Calculated properties

According to MACE-MPA-0 (machine-learned potential), a (101)-oriented surface of rutile vanadium dioxide (space group P42/mnm, No. 136) (7.2 Å film) has a γ_surf of 0.94 J/m^2.
According to PBEsol, Bi-site Se in rhombohedral CsNaTlBi (space group R3m, No. 160) (1 in 8) has an energy of substitution of -1.42 eV.
According to PBEsol, the neutral As self-interstitial in monoclinic Hg2AsCl2 (space group C2/m, No. 12) (40-atom cell) has a calculated largest Eg near the Fermi energy of 0.851 eV and a calculated gap between the highest occupied and lowest unoccupied levels of 0.000 eV.
At the vdW-DF-cx level, cubic RhZn7 (space group Fm-3m, No. 225) shows an electronic DOS in a window of about ±0.4 eV centered on the Fermi energy of 0.335 states/eV per atom.
According to HSE06, a neutral Se vacancy (next to 3 Hg and 1 Mg) in orthorhombic ordered Mg0.5Hg0.5Se (space group Pmn21, No. 31) (32-atom cell, from the pure elements) (remark: doubtful: it includes the strain energy of another functional's geometry) has a defect formation enthalpy ΔHf of 2.09 eV.
At the LDA level, monoclinic In2Sb2Se3Te3 (space group C2/m, No. 12) shows an electronic DOS in a window of about ±0.2 eV centered on the Fermi energy of 0.415 states/eV per atom.
According to PBEsol, a neutral U vacancy in U2O2Te (space group I4/mmm) (25-atom cell) (remark: doubtful) has an electronic DOS in a window of about ±0.4 eV centered on the Fermi energy of 1.742 states/eV per atom and a spin polarization near EF of 92.93 %.
According to mBEEF, a (010)-oriented surface of orthorhombic Sc6Ir5Pt (space group Cmmm, No. 65) (19.9 Å film) has an electronic DOS in a window of about ±0.2 eV centered on the Fermi energy of 0.562 states/eV per atom.
At the HSE06 level, tetragonal Ca2Pd3AuSi4 (space group P-4m2, No. 115) shows an electronic DOS in a window of about ±0.4 eV centered on the Fermi energy of 0.383 states/eV per atom.
At the SG4 level, a (001)-oriented surface of tetragonal Ba2InO4 (space group I4/mmm, No. 139) (19.8 Å film) (remark: doubtful: it includes the strain energy of another functional's geometry) shows a γ_surf of 0.51 J/m^2.
At the PBEsol level, hexagonal LaPdSi (space group P63/mmc, No. 194) shows an electronic DOS in a window of about ±0.2 eV centered on the Fermi energy of 0.889 states/eV per atom, a Hill-averaged shear modulus GH of 29.85 GPa, a polycrystalline Young's modulus (Hill) of 81.38 GPa, an elastic stiffness coefficient c11 of 159.8 GPa, an elastic stiffness coefficient c12 of 104.3 GPa and an elastic stiffness coefficient c13 of 69.50 GPa.
At the HSE06 level, a neutral P vacancy (next to 4 Ga) in Ga3AlP3Sb (space group R3m) (32-atom cell) (remark: doubtful) shows a M_tot per cell of 0.500 Bohr magnetons and a maximum spin magnetic moment on a single atom of 0.140 Bohr magnetons.
At the GAM level, tetragonal CaNiAgGe (space group P4/nmm, No. 129) shows an electronic DOS in a window of about ±0.4 eV centered on the Fermi energy of 0.611 states/eV per atom.
According to r2SCAN, Si-site As in orthorhombic Pt3Si (space group Pnma, No. 62) (1 in 8) has a cell parameter a of 5.684 angstrom, a unit cell dimension b of 7.580 angstrom, a c-axis lattice parameter of 5.567 angstrom, an average distance from the impurity site to the 6 nearest atoms of 2.500 angstrom and a volume change per atom of 1.026 %.
According to HISS, a (10-10) film of Ca2Cu3 (about 11 Å thick, with Sr for the outermost Ca) has a calculated VBM–CBM gap of 0.00 eV.
According to r2SCAN+D4, a neutral Li vacancy (site 2 of 2) in tetragonal Li2TlAlSe4 (space group I-4, No. 82) (32-atom cell, from the pure elements) has a defect formation enthalpy ΔHf of 3.60 eV.